Computed values

compound; theory; remark; d_TS(Mo-C), breaking bond [Å]; magnitude of the TS imaginary frequency with the slab atoms held fixed [cm-1]; net atomic Bader charges summed over the adsorbate in the transition state [e]; zero-point energy contribution to the forward activation barrier [eV]
Mo(C6H6)(CO)* fragmentation step giving Mo(CO)* + C6H6* on an Mo(110) slab; rev-vdW-DF2; close to its periodic image, so may depend on the cell's size; 3.31; 100; -1.95; -0.01